Computed values

Formula & Space group & System & Functional & Result & expt. \\
\hline
B3ON2F & Pnma & - & r2SCAN+rVV10 & density 2.32 g/cm³; energy above competing phases 19 meV/atom; cohesive energy 6.58 eV/atom & - \\
Tb2MgGe2 & P4/mbm & - & r2SCAN & density 7.21 g/cm³; energy above competing phases -29 meV/atom; states at Fermi level 0.26 per eV per atom & - \\
Ga4AsN5 & Pm & no spin & r2SCAN+rVV10 & density 5.79 g/cm³; cohesive energy 4.39 eV/atom & - \\
scandium niobate & P21212 & - & r2SCAN & density 4.78 g/cm³; energy above competing phases 54 meV/atom; cohesive energy 6.94 eV/atom & - \\
Y2NiB3 & Pmmm & - & r2SCAN & density 5.55 g/cm³; cohesive energy 5.74 eV/atom; states at Fermi level 0.458 per eV per atom & - \\
Ba2ScGaO5 & Imma & - & r2SCAN & density 5.67 g/cm³; energy above competing phases 11 meV/atom; cohesive energy 5.83 eV/atom & - \\
Y2Ni2O7 & Fd-3m & - & r2SCAN+U & density 5.73 g/cm³; energy above competing phases 66 meV/atom & - \\
Ba3ThTl2Sn6 & P-3m1 & - & vdW-DF-cx & density 7.47 g/cm³; energy above competing phases 80 meV/atom; states at Fermi level 0.162 per eV per atom & - \\
ErZr2TaRu4 & P4/mmm & - & r2SCAN & density 11.30 g/cm³; energy above competing phases 21 meV/atom; states at Fermi level 0.23 per eV per atom & - \\
Li2Mg12ScAlO16 & R-3m & - & r2SCAN+rVV10 & density 3.58 g/cm³; energy above competing phases 16 meV/atom; cohesive energy 5.50 eV/atom & - \\
Y2Cr3O12 & C222 & - & r2SCAN & density 3.10 g/cm³; energy above competing phases 83 meV/atom; cohesive energy 5.51 eV/atom & - \\
Mg6NiC3 & Ia-3 & - & r2SCAN & density 2.56 g/cm³; energy above competing phases 594 meV/atom; cohesive energy 3.22 eV/atom; states at Fermi level 0.58 per eV per atom & - \\
InSbO4 & I41md & - & r2SCAN & density 6.78 g/cm³; energy above competing phases 39 meV/atom; cohesive energy 4.40 eV/atom & InSbO4 (tetragonal, P42/mnm): density 6.89 g/cm³ (calculated from lattice parameters) \\
Cs2In2As3 & C2/m & - & r2SCAN & density 4.72 g/cm³; energy above competing phases 56 meV/atom; cohesive energy 2.61 eV/atom & - \\
TiV3O & P4/nmm & - & r2SCAN & density 6.05 g/cm³; energy above competing phases -12 meV/atom; cohesive energy 5.44 eV/atom; states at Fermi level 0.92 per eV per atom & - \\
TaCuSi & P4/nmm & - & r2SCAN & density 10.96 g/cm³; energy above competing phases -8 meV/atom; cohesive energy 5.95 eV/atom; states at Fermi level 0.15 per eV per atom & - \\
ScZrTc2 & Fm-3m & - & PBEsol & density 8.23 g/cm³; energy above competing phases 92 meV/atom; states at Fermi level 0.97 per eV per atom & - \\
CoIrAl6 & P-6m2 & - & r2SCAN & density 5.87 g/cm³; energy above competing phases 14 meV/atom; cohesive energy 4.72 eV/atom; states at Fermi level 0.18 per eV per atom & - \\
YTiRuO6 & Pna21 & - & r2SCAN & density 5.41 g/cm³; energy above competing phases -21 meV/atom; cohesive energy 6.24 eV/atom & - \\
CsCl-type HfCo & - & - & r2SCAN+rVV10 & density 12.53 g/cm³; energy above competing phases -169 meV/atom; cohesive energy 6.25 eV/atom; states at Fermi level 0.38 per eV per atom & - \\
ordered Hg0.25Zn0.75Sb2 & P21 & - & r2SCAN & density 5.89 g/cm³; energy above competing phases 25 meV/atom; cohesive energy 2.15 eV/atom & - \\
Ag4CuI5 & P-1 & - & r2SCAN+rVV10 & density 6.06 g/cm³; energy above competing phases 15 meV/atom; cohesive energy 2.65 eV/atom & Ag4CuI5 (miersite, F-43m): density 5.64 g/cm³ \\
GaAs3 & R3m & - & r2SCAN+rVV10 & density 5.21 g/cm³; energy above competing phases 192 meV/atom; cohesive energy 3.08 eV/atom; states at Fermi level 0.13 per eV per atom & - \\
W5MoTe12 & P-62m & - & HSE06 & density 8.65 g/cm³; energy above competing phases 26 meV/atom & - \\
NaLiTlSb & P4/nmm & - & r2SCAN & density 6.06 g/cm³; energy above competing phases 8 meV/atom; cohesive energy 2.28 eV/atom & - \\
Cu6Zn2Al & Cmmm & - & r2SCAN & density 8.20 g/cm³; energy above competing phases 8 meV/atom; cohesive energy 3.45 eV/atom; states at Fermi level 0.29 per eV per atom & - \\
Mg2AlTi9N12 & R3m & - & r2SCAN & density 4.83 g/cm³; energy above competing phases 30 meV/atom; cohesive energy 6.22 eV/atom; states at Fermi level 0.31 per eV per atom & - \\
LiNiGa & P-3m1 & - & r2SCAN & density 6.22 g/cm³; energy above competing phases 7 meV/atom; cohesive energy 3.37 eV/atom; states at Fermi level 0.38 per eV per atom & - \\
FeCoBeAl & P4mm & - & r2SCAN & density 5.91 g/cm³; cohesive energy 4.44 eV/atom; states at Fermi level 0.379 per eV per atom & - \\
TiPd5Hg2 & P4/mmm & - & r2SCAN & density 12.64 g/cm³; cohesive energy 3.68 eV/atom; states at Fermi level 0.229 per eV per atom & - \\
Ta2W2Mo2C3N3 & Imm2 & - & r2SCAN & density 13.22 g/cm³; energy above competing phases 13 meV/atom; cohesive energy 7.32 eV/atom; states at Fermi level 0.12 per eV per atom & - \\
Au6Sn5 & C2/c & - & r2SCAN & density 11.82 g/cm³; energy above competing phases 63 meV/atom; cohesive energy 3.40 eV/atom; states at Fermi level 0.34 per eV per atom & - \\